Relaxed structures from a DFT study of these cases:
- a 2-atom Au cluster on bare rutile TiO2(110)
- a single Au adatom on bare rutile TiO2(110)
- a 3-atom Au cluster on bare rutile TiO2(110)
- a 4-atom Au cluster on bare rutile TiO2(110)
- a 5-atom Au cluster on bare rutile TiO2(110)
- a 6-atom Au cluster on bare rutile TiO2(110)

They can include metastable forms and reference structures, such as a clean host or a free molecule. Learned potentials proposed many of the starting structures, and made any amorphous part.

A slab (Au4H12O78Ti36), relaxed in r2SCAN+rVV10 with the first 54 atoms held:
130
Lattice="10.9719 0 0 3.3121 10.4601 0 0 0 28.6" pbc="T T F"
H 0.693 0.504 2
H 3.074 2.247 2
H 5.455 3.991 2
H 7.836 5.734 2
H 10.216 7.477 2
H 12.597 9.221 2
H 6.2 1.511 2.433
O 2.484 1.582 2.391
O 4.865 3.325 2.391
H 8.581 3.255 2.433
H 10.962 4.998 2.433
O 7.245 5.068 2.391
H 2.371 6.741 2.433
O 9.626 6.812 2.391
H 4.751 8.485 2.433
O 12.007 8.555 2.391
H 7.132 10.228 2.433
O 3.415 10.298 2.391
O 6.676 0.872 3.001
O 9.057 2.615 3.001
O 11.438 4.358 3.001
O 2.846 6.102 3.001
O 5.227 7.845 3.001
O 7.608 9.588 3.001
Ti 0 0 4.27
Ti 5.486 0 4.27
O 9.032 0.152 4.27
O 4.321 1.591 4.27
Ti 2.381 1.743 4.27
Ti 7.867 1.743 4.27
O 11.413 1.895 4.27
O 6.701 3.335 4.27
Ti 4.761 3.487 4.27
Ti 10.247 3.487 4.27
O 2.821 3.639 4.27
O 9.082 5.078 4.27
Ti 1.656 5.23 4.27
Ti 7.142 5.23 4.27
O 5.202 5.382 4.27
O 11.463 6.822 4.27
Ti 4.037 6.973 4.27
Ti 9.523 6.973 4.27
O 7.583 7.125 4.27
O 2.871 8.565 4.27
Ti 6.417 8.717 4.27
Ti 11.903 8.717 4.27
O 9.964 8.869 4.27
O 5.252 10.308 4.27
O 6.676 0.872 5.538
O 9.057 2.615 5.538
O 11.438 4.358 5.538
O 2.846 6.102 5.538
O 5.227 7.845 5.538
O 7.608 9.588 5.538
O 2.409 1.74 6.308
O 4.782 3.477 6.31
O 7.154 5.211 6.302
O 9.537 6.958 6.297
O 11.924 8.707 6.299
O 3.335 10.452 6.301
Ti 1.245 0.854 7.447
O 8.641 0.693 7.537
O 11.026 2.438 7.533
Ti 3.64 2.61 7.505
O 2.432 4.189 7.544
Ti 5.985 4.316 7.517
Ti 8.35 6.054 7.474
Ti 10.728 7.796 7.465
O 3.288 8.003 7.547
O 9.57 9.412 7.545
Ti 13.129 9.55 7.451
O 5.672 9.749 7.543
O 4.747 1.027 7.554
O 7.126 2.763 7.572
O 9.505 4.511 7.569
O 4.804 5.933 7.561
O 11.881 6.256 7.554
O 7.189 7.673 7.559
Ti 5.256 7.819 7.649
Ti 6.705 0.835 7.664
Ti 9.091 2.578 7.651
Ti 11.469 4.328 7.68
Ti 2.873 6.073 7.663
Ti 7.632 9.57 7.679
O 7.147 5.22 8.801
O 9.558 6.984 8.826
O 11.928 8.72 8.827
O 3.331 10.457 8.845
O 2.39 1.734 8.851
O 4.755 3.463 8.865
O 6.693 0.826 9.532
O 9.119 2.551 9.517
O 11.496 4.307 9.532
O 2.835 6.093 9.532
O 5.213 7.886 9.516
O 7.604 9.622 9.531
Ti 2.407 1.742 10.641
Ti 7.165 5.224 10.642
Ti 11.917 8.705 10.615
Ti 3.326 10.449 10.631
O 9.074 5.073 10.726
Ti 9.533 6.959 10.656
O 7.598 7.088 10.733
O 6.708 3.335 10.799
Ti 4.808 3.498 10.767
O 5.227 5.357 10.807
Ti 10.25 3.432 10.95
O 11.475 6.859 10.904
Ti 6.386 8.707 10.947
O 10.026 8.838 10.912
Ti 5.51 0.004 10.991
O 9.086 0.108 10.972
O 4.289 1.591 10.992
Ti 7.881 1.719 10.98
O 11.459 1.849 10.998
O 2.835 3.579 10.997
Ti 1.691 5.224 10.989
Ti 4.04 6.965 10.979
O 2.868 8.599 10.964
O 5.244 10.337 10.991
O 9.046 2.649 12.05
O 5.276 7.797 12.049
O 6.684 0.87 12.067
O 11.364 4.438 12.118
O 2.868 6.083 12.067
O 7.681 9.466 12.118
Au 9.928 5.655 13.307
Au 8.406 7.729 13.312
Au 5.214 3.781 13.485
Au 7.273 5.302 13.494

A slab (Au4H12O78Ti36), relaxed in r2SCAN+rVV10 with the first 54 atoms held:
130
Lattice="10.9719 0 0 3.3121 10.4601 0 0 0 28.6" pbc="T T F"
H 0.693 0.504 2
H 3.074 2.247 2
H 5.455 3.991 2
H 7.836 5.734 2
H 10.216 7.477 2
H 12.597 9.221 2
H 6.2 1.511 2.433
O 2.484 1.582 2.391
O 4.865 3.325 2.391
H 8.581 3.255 2.433
H 10.962 4.998 2.433
O 7.245 5.068 2.391
H 2.371 6.741 2.433
O 9.626 6.812 2.391
H 4.751 8.485 2.433
O 12.007 8.555 2.391
H 7.132 10.228 2.433
O 3.415 10.298 2.391
O 6.676 0.872 3.001
O 9.057 2.615 3.001
O 11.438 4.358 3.001
O 2.846 6.102 3.001
O 5.227 7.845 3.001
O 7.608 9.588 3.001
Ti 0 0 4.27
Ti 5.486 0 4.27
O 9.032 0.152 4.27
O 4.321 1.591 4.27
Ti 2.381 1.743 4.27
Ti 7.867 1.743 4.27
O 11.413 1.895 4.27
O 6.701 3.335 4.27
Ti 4.761 3.487 4.27
Ti 10.247 3.487 4.27
O 2.821 3.639 4.27
O 9.082 5.078 4.27
Ti 1.656 5.23 4.27
Ti 7.142 5.23 4.27
O 5.202 5.382 4.27
O 11.463 6.822 4.27
Ti 4.037 6.973 4.27
Ti 9.523 6.973 4.27
O 7.583 7.125 4.27
O 2.871 8.565 4.27
Ti 6.417 8.717 4.27
Ti 11.903 8.717 4.27
O 9.964 8.869 4.27
O 5.252 10.308 4.27
O 6.676 0.872 5.538
O 9.057 2.615 5.538
O 11.438 4.358 5.538
O 2.846 6.102 5.538
O 5.227 7.845 5.538
O 7.608 9.588 5.538
O 2.408 1.722 6.322
O 4.771 3.451 6.305
O 7.169 5.211 6.296
O 9.552 6.952 6.304
O 11.931 8.692 6.296
O 3.361 10.448 6.305
Ti 5.977 4.288 7.427
Ti 13.169 9.557 7.428
O 8.645 0.692 7.518
Ti 1.281 0.842 7.543
O 11.024 2.439 7.542
Ti 3.591 2.528 7.542
O 2.429 4.182 7.549
O 4.812 5.921 7.525
Ti 8.382 6.04 7.463
O 7.198 7.658 7.526
Ti 10.776 7.791 7.465
O 9.585 9.406 7.524
Ti 6.722 0.821 7.638
O 4.755 1.02 7.578
O 7.122 2.764 7.561
O 9.504 4.51 7.559
O 11.887 6.252 7.567
O 3.298 7.996 7.569
O 5.678 9.731 7.582
Ti 9.097 2.569 7.676
Ti 11.486 4.305 7.654
Ti 2.892 6.056 7.677
Ti 5.269 7.796 7.66
Ti 7.656 9.529 7.667
O 10.946 0.006 8.827
O 4.775 3.521 8.827
O 7.157 5.226 8.833
O 9.539 6.966 8.84
O 11.917 8.712 8.835
O 2.4 1.733 8.875
O 6.744 0.817 9.515
O 9.091 2.576 9.523
O 11.454 4.317 9.526
O 2.886 6.061 9.533
O 5.281 7.775 9.521
O 7.679 9.512 9.511
Ti 4.789 3.461 10.619
Ti 7.164 5.203 10.622
Ti 9.555 6.947 10.633
Ti 11.936 8.697 10.624
Ti 3.342 10.434 10.621
O 4.39 1.616 10.789
O 5.219 10.257 10.774
Ti 2.414 1.708 10.866
O 6.707 3.35 10.92
O 9.085 5.09 10.947
O 11.466 6.835 10.943
O 2.867 8.573 10.929
O 9.073 0.081 10.978
Ti 7.871 1.689 10.96
O 11.46 1.823 10.977
Ti 10.314 3.498 10.954
O 2.89 3.572 10.985
Ti 1.707 5.224 11.004
O 5.276 5.33 10.979
Ti 4.074 6.944 11.008
O 7.651 7.067 10.984
Ti 6.434 8.659 10.955
O 10.013 8.798 10.983
Ti 8.847 10.428 10.952
O 6.684 0.86 12.05
O 9.051 2.609 12.071
O 11.467 4.349 12.053
O 2.878 6.087 12.079
O 5.255 7.848 12.063
O 7.574 9.658 12.06
Au 3.064 0.795 13.231
Au 9.719 2.695 14.022
Au 1.347 2.125 14.472
Au 10.673 2.979 16.339

A slab (Au4H12O78Ti36), relaxed in r2SCAN+rVV10 with the first 54 atoms held:
130
Lattice="10.9719 0 0 3.3121 10.4601 0 0 0 28.6" pbc="T T F"
H 0.693 0.504 2
H 3.074 2.247 2
H 5.455 3.991 2
H 7.836 5.734 2
H 10.216 7.477 2
H 12.597 9.221 2
H 6.2 1.511 2.433
O 2.484 1.582 2.391
O 4.865 3.325 2.391
H 8.581 3.255 2.433
H 10.962 4.998 2.433
O 7.245 5.068 2.391
H 2.371 6.741 2.433
O 9.626 6.812 2.391
H 4.751 8.485 2.433
O 12.007 8.555 2.391
H 7.132 10.228 2.433
O 3.415 10.298 2.391
O 6.676 0.872 3.001
O 9.057 2.615 3.001
O 11.438 4.358 3.001
O 2.846 6.102 3.001
O 5.227 7.845 3.001
O 7.608 9.588 3.001
Ti 0 0 4.27
Ti 5.486 0 4.27
O 9.032 0.152 4.27
O 4.321 1.591 4.27
Ti 2.381 1.743 4.27
Ti 7.867 1.743 4.27
O 11.413 1.895 4.27
O 6.701 3.335 4.27
Ti 4.761 3.487 4.27
Ti 10.247 3.487 4.27
O 2.821 3.639 4.27
O 9.082 5.078 4.27
Ti 1.656 5.23 4.27
Ti 7.142 5.23 4.27
O 5.202 5.382 4.27
O 11.463 6.822 4.27
Ti 4.037 6.973 4.27
Ti 9.523 6.973 4.27
O 7.583 7.125 4.27
O 2.871 8.565 4.27
Ti 6.417 8.717 4.27
Ti 11.903 8.717 4.27
O 9.964 8.869 4.27
O 5.252 10.308 4.27
O 6.676 0.872 5.538
O 9.057 2.615 5.538
O 11.438 4.358 5.538
O 2.846 6.102 5.538
O 5.227 7.845 5.538
O 7.608 9.588 5.538
O 2.395 1.728 6.306
O 4.781 3.475 6.301
O 7.168 5.221 6.306
O 9.541 6.962 6.302
O 11.924 8.707 6.303
O 3.332 10.451 6.304
Ti 3.577 2.599 7.447
Ti 5.971 4.373 7.448
Ti 1.17 0.862 7.499
O 4.734 1.029 7.544
O 11.019 2.442 7.544
O 7.124 2.777 7.544
O 2.428 4.178 7.533
O 4.818 5.927 7.535
Ti 8.366 6.127 7.496
O 7.191 7.673 7.546
Ti 10.732 7.845 7.477
Ti 13.114 9.59 7.491
O 8.639 0.702 7.56
O 9.505 4.514 7.552
O 11.884 6.254 7.57
O 3.294 7.999 7.572
O 9.568 9.416 7.558
O 5.673 9.741 7.555
Ti 6.689 0.87 7.678
Ti 9.056 2.623 7.657
Ti 11.449 4.352 7.658
Ti 2.862 6.084 7.679
Ti 5.235 7.849 7.658
Ti 7.616 9.589 7.659
O 0.035 0.012 8.844
O 2.402 1.745 8.847
O 4.775 3.482 8.844
O 7.147 5.219 8.848
O 9.512 6.952 8.845
O 11.916 8.71 8.801
O 6.651 0.915 9.521
O 9.06 2.628 9.529
O 11.47 4.319 9.529
O 2.905 6.032 9.521
O 5.266 7.808 9.527
O 7.606 9.596 9.529
Ti 2.385 1.726 10.638
Ti 4.777 3.476 10.629
Ti 7.167 5.226 10.638
Ti 11.915 8.705 10.616
Ti 9.555 6.973 10.708
Ti 3.308 10.432 10.726
O 9.06 0.127 10.767
O 11.467 6.825 10.766
O 2.877 8.569 10.762
O 9.989 8.842 10.77
O 4.319 1.625 10.988
Ti 7.895 1.77 10.962
O 11.475 1.867 10.963
O 6.682 3.356 10.985
Ti 10.268 3.474 10.993
O 2.874 3.597 10.993
O 9.055 5.087 10.957
Ti 1.665 5.185 10.964
O 5.239 5.328 10.99
Ti 4.092 6.963 10.961
O 7.605 7.067 10.959
Ti 6.436 8.709 10.994
O 5.266 10.347 10.959
Ti 8.779 10.454 10.963
O 6.754 0.782 12.102
O 9.086 2.568 12.063
O 11.445 4.383 12.064
O 2.804 6.175 12.101
O 5.213 7.857 12.062
O 7.654 9.56 12.064
Au 12.687 7.671 13.345
Au 11.164 9.751 13.347
Au 10.008 7.306 13.51
Au 13.852 10.121 13.487

A slab (Au4H12O78Ti36), relaxed in PBEsol with the first 54 atoms held:
130
Lattice="10.9719 0 0 3.3121 10.4601 0 0 0 28.6" pbc="T T F"
H 0.693 0.504 2
H 3.074 2.247 2
H 5.455 3.991 2
H 7.836 5.734 2
H 10.216 7.477 2
H 12.597 9.221 2
H 6.2 1.511 2.433
O 2.484 1.582 2.391
O 4.865 3.325 2.391
H 8.581 3.255 2.433
H 10.962 4.998 2.433
O 7.245 5.068 2.391
H 2.371 6.741 2.433
O 9.626 6.812 2.391
H 4.751 8.485 2.433
O 12.007 8.555 2.391
H 7.132 10.228 2.433
O 3.415 10.298 2.391
O 6.676 0.872 3.001
O 9.057 2.615 3.001
O 11.438 4.358 3.001
O 2.846 6.102 3.001
O 5.227 7.845 3.001
O 7.608 9.588 3.001
Ti 0 0 4.27
Ti 5.486 0 4.27
O 9.032 0.152 4.27
O 4.321 1.591 4.27
Ti 2.381 1.743 4.27
Ti 7.867 1.743 4.27
O 11.413 1.895 4.27
O 6.701 3.335 4.27
Ti 4.761 3.487 4.27
Ti 10.247 3.487 4.27
O 2.821 3.639 4.27
O 9.082 5.078 4.27
Ti 1.656 5.23 4.27
Ti 7.142 5.23 4.27
O 5.202 5.382 4.27
O 11.463 6.822 4.27
Ti 4.037 6.973 4.27
Ti 9.523 6.973 4.27
O 7.583 7.125 4.27
O 2.871 8.565 4.27
Ti 6.417 8.717 4.27
Ti 11.903 8.717 4.27
O 9.964 8.869 4.27
O 5.252 10.308 4.27
O 6.676 0.872 5.538
O 9.057 2.615 5.538
O 11.438 4.358 5.538
O 2.846 6.102 5.538
O 5.227 7.845 5.538
O 7.608 9.588 5.538
O 2.414 1.739 6.313
O 4.785 3.475 6.315
O 7.157 5.207 6.306
O 9.538 6.954 6.3
O 11.926 8.704 6.302
O 3.339 10.451 6.304
Ti 1.264 0.834 7.447
O 8.642 0.693 7.538
O 11.027 2.438 7.532
Ti 3.659 2.589 7.509
O 2.433 4.189 7.544
Ti 6.004 4.293 7.52
Ti 8.367 6.031 7.477
Ti 10.745 7.773 7.465
O 3.292 7.999 7.549
O 9.569 9.412 7.545
Ti 13.147 9.528 7.451
O 5.676 9.746 7.543
O 4.751 1.024 7.556
O 7.129 2.758 7.575
O 9.509 4.507 7.573
O 4.804 5.933 7.562
O 11.884 6.251 7.556
O 7.19 7.674 7.56
Ti 6.719 0.817 7.664
Ti 9.106 2.561 7.651
Ti 11.483 4.31 7.684
Ti 2.886 6.055 7.663
Ti 5.271 7.801 7.65
Ti 7.645 9.553 7.683
O 7.146 5.218 8.804
O 9.561 6.982 8.827
O 11.93 8.719 8.825
O 3.334 10.457 8.846
O 2.393 1.733 8.854
O 4.758 3.46 8.872
O 6.695 0.819 9.533
O 9.125 2.549 9.518
O 11.505 4.298 9.535
O 2.838 6.086 9.532
O 5.221 7.881 9.516
O 7.606 9.621 9.535
Ti 2.41 1.74 10.644
Ti 7.168 5.222 10.646
Ti 11.921 8.703 10.611
Ti 3.33 10.447 10.631
O 9.075 5.067 10.717
Ti 9.535 6.957 10.658
O 7.599 7.084 10.727
O 6.71 3.33 10.808
Ti 4.812 3.496 10.773
O 5.228 5.353 10.818
O 11.481 6.858 10.9
Ti 6.388 8.706 10.949
O 10.032 8.836 10.912
Ti 5.516 0.003 10.99
O 9.092 0.104 10.976
O 4.291 1.586 11.005
Ti 7.886 1.714 10.975
O 11.465 1.847 11.009
Ti 10.254 3.427 10.952
O 2.838 3.576 11.013
Ti 1.696 5.223 10.989
Ti 4.042 6.966 10.974
O 2.873 8.599 10.965
O 5.249 10.335 10.999
O 9.051 2.639 12.046
O 5.272 7.799 12.045
O 6.691 0.865 12.063
O 11.357 4.452 12.121
O 2.869 6.086 12.062
O 7.697 9.448 12.121
Au 9.92 5.64 13.276
Au 8.396 7.719 13.28
Au 5.233 3.79 13.492
Au 7.286 5.306 13.499

A slab (Au4H12O78Ti36), relaxed in rev-vdW-DF2 with the first 54 atoms held:
130
Lattice="10.9719 0 0 3.3121 10.4601 0 0 0 28.6" pbc="T T F"
H 0.693 0.504 2
H 3.074 2.247 2
H 5.455 3.991 2
H 7.836 5.734 2
H 10.216 7.477 2
H 12.597 9.221 2
H 6.2 1.511 2.433
O 2.484 1.582 2.391
O 4.865 3.325 2.391
H 8.581 3.255 2.433
H 10.962 4.998 2.433
O 7.245 5.068 2.391
H 2.371 6.741 2.433
O 9.626 6.812 2.391
H 4.751 8.485 2.433
O 12.007 8.555 2.391
H 7.132 10.228 2.433
O 3.415 10.298 2.391
O 6.676 0.872 3.001
O 9.057 2.615 3.001
O 11.438 4.358 3.001
O 2.846 6.102 3.001
O 5.227 7.845 3.001
O 7.608 9.588 3.001
Ti 0 0 4.27
Ti 5.486 0 4.27
O 9.032 0.152 4.27
O 4.321 1.591 4.27
Ti 2.381 1.743 4.27
Ti 7.867 1.743 4.27
O 11.413 1.895 4.27
O 6.701 3.335 4.27
Ti 4.761 3.487 4.27
Ti 10.247 3.487 4.27
O 2.821 3.639 4.27
O 9.082 5.078 4.27
Ti 1.656 5.23 4.27
Ti 7.142 5.23 4.27
O 5.202 5.382 4.27
O 11.463 6.822 4.27
Ti 4.037 6.973 4.27
Ti 9.523 6.973 4.27
O 7.583 7.125 4.27
O 2.871 8.565 4.27
Ti 6.417 8.717 4.27
Ti 11.903 8.717 4.27
O 9.964 8.869 4.27
O 5.252 10.308 4.27
O 6.676 0.872 5.538
O 9.057 2.615 5.538
O 11.438 4.358 5.538
O 2.846 6.102 5.538
O 5.227 7.845 5.538
O 7.608 9.588 5.538
O 2.412 1.741 6.326
O 4.783 3.478 6.33
O 7.152 5.211 6.322
O 9.537 6.958 6.315
O 11.924 8.706 6.316
O 3.336 10.452 6.318
Ti 1.233 0.875 7.468
Ti 3.628 2.631 7.531
Ti 5.971 4.337 7.543
Ti 8.335 6.075 7.496
Ti 10.713 7.816 7.488
Ti 13.115 9.571 7.473
O 8.641 0.694 7.561
O 4.747 1.028 7.581
O 11.025 2.439 7.556
O 7.126 2.764 7.599
O 2.432 4.189 7.569
O 9.504 4.511 7.596
O 4.804 5.933 7.587
O 11.881 6.256 7.581
O 7.189 7.673 7.584
O 3.288 8.003 7.574
O 9.57 9.413 7.569
O 5.673 9.749 7.569
Ti 6.694 0.851 7.698
Ti 9.08 2.595 7.684
Ti 11.458 4.344 7.715
Ti 2.861 6.089 7.697
Ti 5.244 7.835 7.683
Ti 7.621 9.584 7.715
O 7.148 5.221 8.844
O 2.389 1.734 8.888
O 4.755 3.465 8.908
O 9.557 6.983 8.865
O 11.928 8.72 8.864
O 3.331 10.458 8.883
O 6.693 0.828 9.574
O 9.118 2.555 9.559
O 11.493 4.309 9.573
O 2.836 6.093 9.574
O 5.216 7.884 9.559
O 7.605 9.62 9.574
Ti 2.408 1.74 10.685
Ti 7.167 5.224 10.691
Ti 9.534 6.958 10.701
Ti 11.918 8.704 10.657
Ti 3.327 10.448 10.675
Ti 4.808 3.497 10.817
O 9.077 5.072 10.79
O 7.599 7.091 10.797
O 6.71 3.333 10.863
O 5.227 5.359 10.87
Ti 5.512 0.004 11.047
O 9.086 0.108 11.027
O 4.291 1.588 11.045
Ti 7.884 1.715 11.036
Ti 10.253 3.429 11.009
Ti 1.692 5.223 11.046
O 11.477 6.856 10.956
Ti 4.039 6.967 11.036
O 2.87 8.598 11.019
Ti 6.387 8.708 11.008
O 10.025 8.839 10.964
O 5.246 10.335 11.048
O 11.46 1.849 11.056
O 2.833 3.58 11.051
O 6.687 0.867 12.134
O 9.048 2.643 12.117
O 2.866 6.085 12.134
O 5.272 7.8 12.117
O 11.368 4.435 12.184
O 7.681 9.469 12.185
Au 9.947 5.656 13.41
Au 8.415 7.745 13.415
Au 5.186 3.766 13.577
Au 7.266 5.297 13.591

A slab (Au4H12O78Ti36), relaxed in PBEsol with the first 54 atoms held:
130
Lattice="10.9719 0 0 3.3121 10.4601 0 0 0 28.6" pbc="T T F"
H 0.693 0.504 2
H 3.074 2.247 2
H 5.455 3.991 2
H 7.836 5.734 2
H 10.216 7.477 2
H 12.597 9.221 2
H 6.2 1.511 2.433
O 2.484 1.582 2.391
O 4.865 3.325 2.391
H 8.581 3.255 2.433
H 10.962 4.998 2.433
O 7.245 5.068 2.391
H 2.371 6.741 2.433
O 9.626 6.812 2.391
H 4.751 8.485 2.433
O 12.007 8.555 2.391
H 7.132 10.228 2.433
O 3.415 10.298 2.391
O 6.676 0.872 3.001
O 9.057 2.615 3.001
O 11.438 4.358 3.001
O 2.846 6.102 3.001
O 5.227 7.845 3.001
O 7.608 9.588 3.001
Ti 0 0 4.27
Ti 5.486 0 4.27
O 9.032 0.152 4.27
O 4.321 1.591 4.27
Ti 2.381 1.743 4.27
Ti 7.867 1.743 4.27
O 11.413 1.895 4.27
O 6.701 3.335 4.27
Ti 4.761 3.487 4.27
Ti 10.247 3.487 4.27
O 2.821 3.639 4.27
O 9.082 5.078 4.27
Ti 1.656 5.23 4.27
Ti 7.142 5.23 4.27
O 5.202 5.382 4.27
O 11.463 6.822 4.27
Ti 4.037 6.973 4.27
Ti 9.523 6.973 4.27
O 7.583 7.125 4.27
O 2.871 8.565 4.27
Ti 6.417 8.717 4.27
Ti 11.903 8.717 4.27
O 9.964 8.869 4.27
O 5.252 10.308 4.27
O 6.676 0.872 5.538
O 9.057 2.615 5.538
O 11.438 4.358 5.538
O 2.846 6.102 5.538
O 5.227 7.845 5.538
O 7.608 9.588 5.538
O 2.408 1.724 6.326
O 4.77 3.45 6.309
O 7.169 5.212 6.299
O 9.552 6.954 6.308
O 11.931 8.694 6.3
O 3.364 10.45 6.308
Ti 5.991 4.269 7.427
Ti 13.186 9.54 7.427
O 8.645 0.695 7.522
Ti 1.298 0.824 7.547
O 11.022 2.441 7.545
Ti 3.606 2.508 7.546
O 4.811 5.924 7.526
Ti 8.396 6.022 7.465
O 7.196 7.661 7.528
Ti 10.79 7.773 7.466
O 9.584 9.409 7.527
Ti 6.734 0.806 7.641
O 4.758 1.018 7.578
O 7.124 2.763 7.56
O 2.427 4.184 7.551
O 9.505 4.508 7.557
O 11.889 6.251 7.566
O 3.3 7.995 7.566
O 5.681 9.729 7.581
Ti 9.108 2.555 7.683
Ti 11.496 4.29 7.656
Ti 2.903 6.042 7.674
Ti 5.281 7.782 7.66
Ti 7.668 9.514 7.67
O 10.946 0.007 8.827
O 4.776 3.521 8.829
O 7.158 5.225 8.835
O 9.539 6.965 8.841
O 11.918 8.712 8.835
O 2.404 1.729 8.879
O 6.741 0.82 9.517
O 9.091 2.581 9.529
O 11.449 4.316 9.527
O 2.886 6.063 9.529
O 5.281 7.779 9.52
O 7.681 9.512 9.513
Ti 4.787 3.466 10.62
Ti 7.164 5.205 10.622
Ti 9.555 6.948 10.634
Ti 11.935 8.7 10.623
Ti 3.338 10.438 10.62
O 4.393 1.622 10.802
O 5.214 10.256 10.776
Ti 2.415 1.706 10.868
O 6.706 3.354 10.932
O 11.465 6.838 10.947
O 2.866 8.577 10.935
O 9.07 0.082 10.978
Ti 7.871 1.694 10.962
O 11.464 1.826 10.982
Ti 10.316 3.503 10.965
O 2.888 3.57 10.99
O 9.084 5.092 10.959
Ti 1.71 5.23 10.996
O 5.277 5.334 10.981
Ti 4.074 6.948 11.001
O 7.652 7.069 10.99
Ti 6.435 8.66 10.956
O 10.012 8.798 10.991
Ti 8.849 10.43 10.954
O 6.689 0.858 12.049
O 11.472 4.359 12.05
O 9.053 2.604 12.084
O 2.88 6.089 12.071
O 5.255 7.846 12.059
O 7.566 9.669 12.062
Au 3.058 0.759 13.222
Au 9.761 2.656 13.997
Au 1.35 2.045 14.51
Au 10.658 2.892 16.34

A slab (Au4H12O78Ti36), relaxed in rev-vdW-DF2 with the first 54 atoms held:
130
Lattice="10.9719 0 0 3.3121 10.4601 0 0 0 28.6" pbc="T T F"
H 0.693 0.504 2
H 3.074 2.247 2
H 5.455 3.991 2
H 7.836 5.734 2
H 10.216 7.477 2
H 12.597 9.221 2
H 6.2 1.511 2.433
O 2.484 1.582 2.391
O 4.865 3.325 2.391
H 8.581 3.255 2.433
H 10.962 4.998 2.433
O 7.245 5.068 2.391
H 2.371 6.741 2.433
O 9.626 6.812 2.391
H 4.751 8.485 2.433
O 12.007 8.555 2.391
H 7.132 10.228 2.433
O 3.415 10.298 2.391
O 6.676 0.872 3.001
O 9.057 2.615 3.001
O 11.438 4.358 3.001
O 2.846 6.102 3.001
O 5.227 7.845 3.001
O 7.608 9.588 3.001
Ti 0 0 4.27
Ti 5.486 0 4.27
O 9.032 0.152 4.27
O 4.321 1.591 4.27
Ti 2.381 1.743 4.27
Ti 7.867 1.743 4.27
O 11.413 1.895 4.27
O 6.701 3.335 4.27
Ti 4.761 3.487 4.27
Ti 10.247 3.487 4.27
O 2.821 3.639 4.27
O 9.082 5.078 4.27
Ti 1.656 5.23 4.27
Ti 7.142 5.23 4.27
O 5.202 5.382 4.27
O 11.463 6.822 4.27
Ti 4.037 6.973 4.27
Ti 9.523 6.973 4.27
O 7.583 7.125 4.27
O 2.871 8.565 4.27
Ti 6.417 8.717 4.27
Ti 11.903 8.717 4.27
O 9.964 8.869 4.27
O 5.252 10.308 4.27
O 6.676 0.872 5.538
O 9.057 2.615 5.538
O 11.438 4.358 5.538
O 2.846 6.102 5.538
O 5.227 7.845 5.538
O 7.608 9.588 5.538
O 2.408 1.724 6.341
O 4.77 3.451 6.324
O 7.17 5.21 6.314
O 9.553 6.952 6.323
O 11.932 8.692 6.314
O 3.362 10.449 6.323
Ti 5.961 4.308 7.449
O 8.645 0.692 7.54
O 4.812 5.921 7.548
Ti 8.367 6.061 7.487
O 7.198 7.658 7.548
Ti 10.761 7.813 7.488
O 9.585 9.406 7.546
Ti 13.156 9.579 7.45
Ti 1.267 0.864 7.568
O 4.755 1.02 7.607
O 11.024 2.438 7.565
Ti 3.576 2.548 7.567
O 7.122 2.764 7.591
O 2.429 4.182 7.571
O 9.505 4.51 7.588
O 11.887 6.253 7.596
O 3.298 7.996 7.6
O 5.678 9.731 7.611
Ti 6.712 0.837 7.673
Ti 9.087 2.584 7.713
Ti 11.474 4.32 7.687
Ti 2.881 6.071 7.711
Ti 5.258 7.811 7.696
Ti 7.646 9.544 7.703
O 10.945 0.008 8.866
O 2.399 1.734 8.914
O 4.775 3.521 8.867
O 7.157 5.227 8.873
O 9.538 6.967 8.88
O 11.915 8.714 8.875
O 6.744 0.817 9.558
O 9.092 2.574 9.567
O 11.456 4.316 9.568
O 2.886 6.059 9.576
O 5.281 7.775 9.564
O 7.682 9.512 9.552
Ti 4.79 3.461 10.665
Ti 7.166 5.201 10.669
Ti 9.558 6.944 10.68
Ti 11.938 8.696 10.67
Ti 3.343 10.433 10.666
O 4.392 1.611 10.845
O 5.224 10.254 10.826
Ti 2.42 1.7 10.914
O 9.075 0.08 11.039
Ti 7.874 1.688 11.021
O 11.465 1.823 11.04
O 6.71 3.347 10.976
Ti 10.318 3.495 11.012
O 2.889 3.568 11.045
O 9.088 5.085 11.002
O 5.276 5.33 11.04
O 11.47 6.831 10.997
O 7.653 7.067 11.047
O 2.872 8.57 10.982
Ti 6.439 8.655 11.015
O 10.014 8.796 11.047
Ti 8.85 10.423 11.011
Ti 1.711 5.222 11.06
Ti 4.077 6.942 11.066
O 6.686 0.858 12.118
O 9.058 2.605 12.144
O 11.468 4.347 12.12
O 2.88 6.085 12.148
O 5.256 7.847 12.132
O 7.567 9.667 12.126
Au 3.037 0.818 13.336
Au 9.667 2.682 14.128
Au 1.313 2.113 14.647
Au 10.572 2.964 16.491
